reactant complex of the gas-phase protolysis Cu(iPr-amd) + (CH3)3CNH2 → Cu((CH3)3CNH) + HiPr-amd, singlet; HiPr-amd: N,N'-diisopropylacetamidine, iPr-amd: N,N'-diisopropylacetamidinate
functional: ωB97X-D3(BJ)
H–N distance (bond formed in the reaction): 4.27 Å
H-N Mayer bond order (bond formed by the reaction): 0.00